DFT results

We ran RPBE at r2SCAN's lattice on a nearest-neighbor C_O–Zr_Hf pair in baddeleyite-type HfO₂ (C1-symmetric defect at the 3-fold O site, q = +3) and found that its interatomic distance d_C–O from the defect C, averaged over 2 adjacent O atoms is 1.405 Å.